## orthorhombic Nd2B2C2TeSe (space group Aea2)
r²SCAN+rVV10 results
remark: 4f moments left out
net moment: 0.00 μB/atom

## orthorhombic CaHf3N4 (space group Cmmm)
DFT (r2SCAN) results
net moment: 0.00 μB/atom

## monoclinic Al2GeO5 (space group C2/c)
hybrid DFT (HSE06) results
net moment: 0.00 μB/atom

## Cs3Ca2F7 (space group I4/mmm)
DFT (r2SCAN) results
net moment: 0.00 μB/atom

## rhombohedral MoSi2P4 (space group R3m)
DFT (r2SCAN) results
net moment: 0.00 μB/atom

## orthorhombic Ba3NiP2 (space group Pnma)
r²SCAN+rVV10 results
net moment: 0.00 μB/atom

## cubic mercuric fluoride
DFT (r2SCAN) results
net moment: 0.00 μB/atom

## rhombohedral Ba7Zn2In4Sn6Br2 (space group R-3m)
r²SCAN+rVV10 results
net moment: 0.00 μB/atom